trigonal Sr2Ag2PBi (space group P3m1, trigonal), (11-20) face, 4.6 Å film by N12 => ionization potential (IP) 2.97 eV